Calculated properties

According to optB88-vdW//rev-vdW-DF2, Ir(CH2CHCHCH2)Cp adsorbed on Ir(211) precovered with 7.7 CO per nm² (supercell area of 1.82 nm²) (remark: the same calculation in rev-vdW-DF2 missed its lab check on clean surfaces) has a formation energy (against Ir(CH2CHCHCH2)Cp(g)) of -2.95 eV and a change in adsorbate binding energy from the clean surface (positive = weakened, negative = strengthened) of 1.34 eV.

At the optB88-vdW//rev-vdW-DF2 level, CH3C(CH3)N on η2-CuAl(001), Al/Cu termination, axes chosen so that b < c < a (remark: the same calculation in rev-vdW-DF2 missed its lab check) shows a formation energy w.r.t. CH4(g) + NH3(g) + H2(g) of 1.37 eV.

According to HSE06, V_Si near the interface of SiO2 on strain-relaxed Si0.5Ge0.5(001) (0.8 Å into the Si0.5Ge0.5 from interface 2, at a site bonded to 1 Ge + 2 O + 1 Si, Fermi level at the VBM of Si0.5Ge0.5, against Si) (remark: one site in one model; includes a wider rearrangement of the stack; not checked against measurements) has a defect formation energy in charge state +2 of 3.21 eV and a defect formation energy in charge state +1 of 2.91 eV.

At the r²SCAN+rVV10//rev-vdW-DF2 level, C2 adsorbed on Ru(10-15) precovered with 8.9 O per nm² (1.35 nm² cell) (remark: the same calculation in rev-vdW-DF2 missed its lab check on clean surfaces; the layer rearranges into a higher form than its reference, and a lower one may exist; the search may have missed a lower arrangement of the layer) shows a formation energy ΔEf with respect to gaseous CH4 and H2 of 3.72 eV and a change in adsorbate binding energy from the clean surface (positive = weakened, negative = strengthened) of 1.63 eV.

At the rev-vdW-DF2 level, CHCHCH adspecies on the Al termination of NiAl(100) (remark: this method missed its lab check) shows a formation energy ΔEf with respect to gaseous CH4 and H2 of 1.73 eV.

According to rev-vdW-DF2, CH2CH2I adsorbed on Rh(111) with an I precoverage of 5.0 nm⁻² (supercell area of 1.01 nm²) (remark: this method missed its lab check on clean surfaces; an adsorbed state may be short-lived) has a formation energy w.r.t. CH4(g) + HI(g) + H2(g) of 1.63 eV.

According to r²SCAN+rVV10//rev-vdW-DF2, SiH2I(ads) on Si-terminated t-WSi2(112) with preadsorbed Si (14.5 nm⁻²) (supercell area of 1.24 nm²) (remark: the same calculation in rev-vdW-DF2 missed its lab check on clean surfaces; an adsorbed state may be short-lived; the search may have missed a lower arrangement of the layer) has a formation energy w.r.t. SiH4(g) + HI(g) + H2(g) of -1.93 eV.

At the r²SCAN+rVV10//rev-vdW-DF2 level, adsorbed RhCl2 on RhAl(110) (mixed Al/Rh termination, AlCl precoverage 5.9 nm⁻²) (supercell area of 1.01 nm²) (remark: the same calculation in rev-vdW-DF2 missed its lab check on clean surfaces; the layer rearranges into a higher form than its reference, and a lower one may exist; an adsorbed state may be short-lived) shows a formation energy referenced to solid Rh and gas-phase HCl and H2 of 0.00 eV and a change in adsorbate binding energy from the clean surface (positive = weakened, negative = strengthened) of 1.85 eV.